Within r2SCAN meta-GGA, ZrIrPdAl (110) (F-43m) (slab thickness = 6.7 Å) is found to have an avg. NN distance rNN of 2.664 Å, a slab thickness between the outermost nuclei of 4.653 Å and a minimum nearest-neighbour distance of 2.606 Å. AuIn2Sn2Sb (R-3m) was studied in WC, where its mean density of states in a window of roughly ±0.2 eV centred on EF equals 0.403 states/eV per atom. Within HSE06 hybrid DFT, MgMnZn6 (Amm2) is found to have a calculated bandgap energy of 0.00 eV. Cu3In2 (0001) (P-3m1) (slab thickness = 5.4 Å) was studied in HSE06 hybrid DFT, where its work function equals 4.14 eV. ScMoB2 (Amm2) was studied in rev-vdW-DF2, where its mean density of states in a window of roughly ±0.2 eV centred on EF equals 0.378 states/eV per atom and its Fermi velocity averaged over the Fermi surface equals 4.301 10⁵ m/s. Sb substituting for Se (next to 3 Cu and 1 Ta) in Cu6TaNbSe8 (I-4m2) (1 in 16) was studied in r2SCAN+D3(BJ) (remark: doubtful), where its M_tot per cell equals 0.222 μB and its maximum site-projected spin moment equals 0.028 μB. Within HISS, Tl2PtCl5Br (100) (I4mm) (slab thickness = 13.8 Å) is found to have a calculated bandgap energy of 3.33 eV. Within HISS, the (001) surface of KTiPSe5 (C2/m) (13.1 Å film) is found to have a VBM depth below vacuum of 6.42 eV. Within GGA-PBEsol, Co3Ni2ZnSi9 (C2) (intermediate pair configuration) (remark: doubtful: the cell, or its vacuum, may be too small for this result) is found to have a pair interaction energy (negative = attractive) of 0.187 eV. CoTi2Ge2 (100) (P4/mbm) (slab thickness = 9.1 Å) was studied in r2SCAN meta-GGA, where its avg. NN distance rNN equals 2.412 Å, its slab thickness between the outermost nuclei equals 8.423 Å and its minimum nearest-neighbour distance equals 2.279 Å. Within v2-sregTM, CrPdAs (Pnma) is found to have a calculated bandgap energy of 0.00 eV. Within GGA-PBEsol, CdSnWO6 (P42nm) is found to have a directional harmonic mean hole mass ⟨1/mh*⟩⁻¹ of 2.021 m_0, a VRH shear modulus G of 64.75 GPa, an E_VRH of 173.0 GPa, an elastic stiffness c11 of 217.1 GPa and an elastic stiffness c12 of 159.3 GPa.